Task: estimate the rMGGAC result for monoclinic AgIBr2 (C2/m) (remark: doubtful).
Answer: electron effective mass 0.47 m_e

Task: estimate the AM05 result for Sc4Te5Se (C2) (remark: doubtful).
Answer: electron effective mass 1.16 m_e

Task: estimate the HLE16 result for MgHg2ZnTe4 (R3m).
Answer: electron effective mass 0.08 m_e

Task: estimate the r²SCAN+D3(BJ) result for rhombohedral Na2PtI6 (R-3).
Answer: electron effective mass 1.59 m_e

Task: estimate the r2SCAN meta-GGA result for monoclinic ordered Mg0.2Cd0.6Hg0.2Se0.2Te0.8 (Cm).
Answer: electron effective mass 0.10 m_e

Task: estimate the r2SCAN meta-GGA result for cubic Cs2KMoBr6 (Fm-3m).
Answer: electron effective mass 0.75 m_e

Q: What does LDA+U give for orthorhombic Ba2CaPbTi4O12 (Fmm2)?
A: The electron effective mass is 0.86 m_e.

Q: What does r2SCAN meta-GGA give for orthorhombic BeCd3Te2Se2 (Cmm2)?
A: The electron effective mass is 0.13 m_e.

Task: estimate the DFT (PBEsol) result for HfGeO4 (P21212).
Answer: electron effective mass 0.43 m_e

Q: What does PBEsol+D3 give for monoclinic Ba2CaB2S6 (C2/m)?
A: The electron effective mass is 0.75 m_e.

Task: estimate the M06-SX result for tetragonal Ga2GeSe (I-42d).
Answer: electron effective mass 0.07 m_e

Task: estimate the HSE06 hybrid DFT result for monoclinic TlHfS2Cl (P2_1/m) (remark: doubtful).
Answer: electron effective mass 0.84 m_e